Simulation summary

## bare cubic TaN(100), distorted, butanal adsorbed, 1.54 nm² cell
transition-state theory on r²SCAN+rVV10 results
remark: not checked against measurements; a bond of the adsorbed molecule is much longer than in the gas; its electronic state is in doubt; the ideal slab's distortion is peculiar to this cell
Arrhenius activation energy of molecular desorption (250 °C): 2.82 eV
log10 of the prefactor of molecular desorption in s⁻¹ (250 °C): 19.4
log10 of the rate constant of molecular desorption in s⁻¹ (150 °C): -14.2
log10 of the rate constant of molecular desorption in s⁻¹ (250 °C): -7.7
log10 of the rate constant of molecular desorption in s⁻¹ (350 °C): -3.4
log10 of the rate constant of molecular desorption in s⁻¹ (450 °C): -0.3

## TiN(111), with a full layer of O in the places of the next N, and H on one O in three, tetraisopropoxohafnium adsorbed, 1.62 nm² cell
transition-state theory on r²SCAN+rVV10 results
remark: not checked against measurements
Arrhenius activation energy of molecular desorption (250 °C): 2.90 eV
log10 of the prefactor of molecular desorption in s⁻¹ (250 °C): 22.5
log10 of the rate constant of molecular desorption in s⁻¹ (150 °C): -12.1
log10 of the rate constant of molecular desorption in s⁻¹ (250 °C): -5.5
log10 of the rate constant of molecular desorption in s⁻¹ (350 °C): -1.0
log10 of the rate constant of molecular desorption in s⁻¹ (450 °C): 2.2